Calculated properties

Ru (31-40) GB with V_Ru (loose site) by LDA (SIESTA, on a learned potential's structure, single-ζ) → grain boundary specific resistivity 0.7795 fΩ m²